Simulation summary

According to derived from perturbation theory for the dielectric response (r2SCAN), Ra2ZrSe4 [Pbam, #55] has a highest principal index of refraction of 2.67 and a maximum principal value of the zirconium Born effective charge tensor of 7.62 e.